First-principles data

At the r2SCAN+SOC level, Ti substituting for Zr in HfZr2NbN4 in P4/mmm (1 in 8) shows a DOS within ~0.4 eV of E$_F$ of 0.329 states/eV per atom. At the HSE06 level, Pt$_8$Ni in I4/mmm shows a net spin moment of 0.5 Bohr magnetons per atom. According to HSE06+D3(BJ), W3ReSSe7 in P1 (remark: doubtful: the cell's symmetry or starting geometry may have kept it from a lower structure) has a DOS within ~0.4 eV of E$_F$ of 0.161 states/eV per atom. At the r2SCAN level, the (11-20) Ru surface in R-3m (4.0 Å film) shows an E$_{surf}$ of 3.3 J/m2. According to r2SCAN, ordered AgAl$_{0.5}$Ga$_{0.5}$Te$_2$ in P2$_1$ has a formation enthalpy of -0.3 eV atom⁻¹. At the rVV10 level, P substituting for Se (site 7 of 7) in Pt3ZrTeSe7 in P3m1 (1 in 21) (remark: doubtful: the average over energy may be far from the value at the Fermi level itself, and can even change the other way) shows a DOS within ~0.4 eV of E$_F$ of 0.252 states/eV per atom. At the TM level, Cu2GeSeTe2 in Imm2 shows a DOS within ~0.2 eV of E$_F$ of 0.237 states/eV per atom. According to r2SCAN, the point defect P$_\text{S}$ (next to 2 Ca and 4 Sn) in CaSn$_3$S$_4$ in Cmmm (1 in 16) has a computed ε(lowest unoccupied) − ε(highest occupied) of 0.000 eV. At the rev-vdW-DF2 level, Ga6Te4SeS in Cm shows a directionally averaged hole effective mass (harmonic mean) of 0.465 m_e. At the r2SCAN level, the point defect V$_\text{Sb}^{0}$ (site 1 of 5) in Ga$_2$Al$_4$AsSb$_5$ in C2 (36-atom cell) (remark: doubtful: the moment doesn't fit the electron count, so bands are partly filled on this k-mesh) shows a net spin magnetisation per cell of 0.833 Bohr magnetons and a max. atomic spin moment m$_s$ of 0.100 Bohr magnetons. According to r2SCAN, the point defect Zn$_\text{Ga}$ (site 2 of 3) in Y$_2$RuNi$_3$Ga$_4$ in P-4m2 (1 in 16) has a DOS within ~0.4 eV of E$_F$ of 0.552 states/eV per atom. According to r2SCAN, the point defect Ga$_\text{Pb}$ in RbPb$_2$Br$_5$ in Fmmm (1 in 8) has a net spin magnetisation per cell of 1 Bohr magnetons and a max. atomic spin moment m$_s$ of 0.328 Bohr magnetons. At the LDA level, the point defect Au$_\text{Ir}$ in MgIrZn in Imma (25% Au) shows a DOS within ~0.4 eV of E$_F$ of 0.427 states/eV per atom. At the optB88-vdW level, the (110) surface of CaYPt2 in Fm-3m (7.3 Å film) (remark: doubtful: it includes the strain energy of another functional's geometry) shows an E$_{surf}$ of 1.2 J/m2. According to PBEsol+D3, the (100) ordered ZnS$_{0.8}$Te$_{0.2}$ surface in I-4 (13.0 Å film) has a conduction band minimum below the vacuum level of 3.8 eV. At the HSEsol level, the (110) surface of Ba3Sc2Bi4 in C2/m (13.8 Å film) (remark: doubtful: the k-mesh, or the interpolation on it, may be too coarse) shows a computed band gap of 0.9 eV.